Q: What does DFT (PBEsol) give for YScC (space group P2/m) (+0.8% uniaxial strain along [010])?
A: The lowest zone-center optical phonon frequency (negative if imaginary) is 129.0 cm^-1.

Q: What does DFT (r2SCAN) give for Ag$_{2}$ZnSiSe$_{4}$ (space group Pc)?
A: The effective mass of electrons is 0.14 m0.

Q: What does PET-OMat-S (machine-learned potential) give for ScPd2ZnGa2 (space group P-3m1)?
A: The lowest zone-center optical phonon frequency (negative if imaginary) is 44.19 cm^-1.

Task: estimate the DFT (r2SCAN) result for ordered In$_{0.25}$Al$_{0.75}$N (space group Pm) (+2% biaxial strain in (010), no Poisson relaxation).
Answer: strain energy 12.59 meV/atom and average of the two in-plane principal stresses (tension taken as positive) 8.606 GPa

Q: What does DFT (r2SCAN) give for ordered Mg$_{0.25}$Cd$_{0.25}$Zn$_{0.5}$Te (space group Amm2)?
A: The lowest zone-center optical phonon frequency (negative if imaginary) is 11.76 cm^-1.

Q: What does DFT (r2SCAN) give for LiZn$_{2}$ScO$_{4}$ (space group I$\bar{4}$2m) (lattice parameters set to LiZn$_{2}$AlO$_{4}$ values)?
A: The total (electronic + ionic) dielectric constant is 7.2.

Q: What does DFT (PBEsol) give for CdSiP2 (space group I-42d)?
A: The E$_{form}$ is -0.20 eV/atom.
As measured, it has a formation enthalpy of -108.8 kJ/mol, or -0.2819 eV/atom.

Q: What does DFT (LDA) give for HfGeP (space group P4/nmm)?
A: The electronic density of states near the Fermi level (within about 0.2 eV) is 0.325 states/eV per atom.

Q: What does DFT (r2SCAN) give for Ti$_{4}$TaCo$_{3}$ (space group P4/mmm)?
A: The atomic volume is 14.0 Å^3/atom.

Q: What does DFT (r2SCAN) give for Pt$_{2}$Cu$_{5}$Ni (space group I4/mmm) (-2% equibiaxial strain in (100))?
A: The unit-cell parameter c is 7.219 Å, the crystallographic density D$_{x}$ is 13.11 g/cm^3, the mean nearest-neighbour distance is 2.540 Å, the minimum first-shell distance around Cu is 2.540 Å, the first-shell Cu bond distance (max.) is 2.648 Å and the strain perpendicular to the (100) plane is 2.182 %.

Task: estimate the r2SCAN+D3(BJ) result for OsHBr6 (space group C2/m) (at 4 GPa).
Answer: highest zone-center phonon frequency of the computed cell 1051 cm^-1 and largest on-site spin moment 1.534 μ_B

Q: What does DFT (r2SCAN) give for AlPS$_{4}$ (space group I$\bar{4}$) (-3% equibiaxial strain in (001))?
A: The strain energy is 3.265 meV/atom and the average of the two in-plane principal stresses (tension taken as positive) is -0.728 GPa.